[B2GP-PLYP-D3(BJ)//ωB97X-D3(BJ)] gas-phase dissociation GaMe(OtBu) → Ga(OtBu) + CH3 (remark: not checked against measurements): bond dissociation energy at 0 K = 0.86 eV
[B2GP-PLYP-D3(BJ)//ωB97X-D3(BJ)] gas-phase dissociation MgCp(SH) → MgCp + SH (remark: not checked against measurements): bond dissociation energy at 0 K = 3.59 eV
[r2SCAN-D4//ωB97X-D3(BJ)] gas-phase dissociation AlMe2(OAc) → AlMe(OAc) + CH3 (remark: not checked against measurements): bond dissociation energy at 0 K = 3.42 eV
[r2SCAN-D4//ωB97X-D3(BJ)] the gas-phase dissociation Bi(SiH3)3 → Bi(SiH3)2 + SiH3 (remark: not checked against measurements): bond dissociation energy at 0 K = 2.12 eV
[B2GP-PLYP-D3(BJ)//ωB97X-D3(BJ)] homolytic Mg–allyl bond cleavage in gas-phase Mg(allyl) (remark: not checked against measurements): bond dissociation energy at 0 K = 0.59 eV
[ωB97M-V//ωB97X-D3(BJ)] the gas-phase dissociation MoO2(acac)2 → MoO(acac)2 + O, acac: acetylacetonato (remark: not checked against measurements): bond dissociation energy at 0 K = 4.98 eV
[r2SCAN-D4//ωB97X-D3(BJ)] P(SiH3)2 → P(SiH3) + SiH3 (gas phase) (remark: not checked against measurements): bond dissociation energy at 0 K = 2.82 eV
[CCSD(T)//ωB97X-D3(BJ)] gas-phase dissociation GaMe2(NMe2) → GaMe2 + NMe2 (remark: not checked against measurements): bond dissociation energy at 0 K = 3.57 eV
[r2SCAN-D4//ωB97X-D3(BJ)] vapor-phase elimination of atomic O from RuO2H2 to give Ru(O)H2 (remark: not checked against measurements): bond dissociation energy at 0 K = 5.62 eV
[PBE0-D3(BJ)//ωB97X-D3(BJ)] WO2(OH) → WO2 + OH (gas phase) (remark: not checked against measurements): bond dissociation energy at 0 K = 5.28 eV
[ωB97M-V//ωB97X-D3(BJ)] the gas-phase dissociation RhH(PF3)3 → RhH(PF3)2 + PF3 (remark: not checked against measurements): bond dissociation energy at 0 K = 1.66 eV
[CCSD(T)//ωB97X-D3(BJ)] GaF2(OH) → GaF2 + OH (gas phase) (remark: not checked against measurements): bond dissociation energy at 0 K = 4.36 eV